Within r²SCAN+U+rVV10, KCoAlCl6 (C2) is found to have a calculated smallest direct gap of 3.35 eV.
Within HSE06, K3Ca2PaS6 (C2/m) is found to have a calculated smallest direct gap of 3.56 eV, a calculated E$_{g}$^SOC of 3.46 eV and a calculated minimum vertical band gap in the presence of SOC of 3.46 eV.